Simulation summary

Formula & System & Functional & Remark & Result \\
\hline
Ta on the Al site at the coincidence interface between RuAl(110) and O-terminated α-quartz SiO2(0001) & substituting for Al 0.5 Å from the interface plane, one solute atom per 1.26 nm², matched at 10:6 surface cells, rotated by 0°, SiO2 strained by 1.1% and -1% & r²SCAN & not checked against measurements; an idealized interface, with no sites tried inside the SiO2; the partner has distorted; may not be fully relaxed; the host has moments that may be an artifact; the interface was relaxed in a higher electronic state & energy change on moving the solute from a substitutional site in bulk RuAl to the segregation site 0.49 eV \\
Sn substituting for Ru at the Σ3 (112)[1-10] symmetric tilt grain boundary in RuAl with the CsCl structure & A = 0.87 nm² per solute & r²SCAN & not checked against measurements; the host has moments that may be an artifact & ΔE_seg for the lowest-energy segregation site, bulk RuAl substitutional reference (negative = attractive) -0.50 eV \\